DFT results

crystal, symmetry, system, functional, calculated band-gap energy [eV]
TiSe (titanium monoselenide), "Pnma, #62", "(110) face, 9.0 Å thin film", DFT (PBEsol), 0.00